Computed values

[transition-state theory on rev-vdW-DF2//r2SCAN+rVV10 (no better than guessing on published processes)] clean Mo(110) vs. amorphous SiO2 with 4.1 OH/nm², initial uptake of trimethylindium with no inhibitor, precursor at 10 Pa (remark: this method missed its lab check on sticking probabilities; first steps on ideal surfaces, not a film's selectivity; one patch of a glass that a learned potential made; the slab has a lower form; this approach missed its lab check on selectivity; uptake on Mo(110) may be too high): log10 of the uptake rate ratio of Mo(110) to SiO2 at 150 °C = 0.1, log10 of the uptake rate ratio of Mo(110) to SiO2 at 250 °C = 0.6, log10 of the uptake rate ratio of Mo(110) to SiO2 at 350 °C = 1.2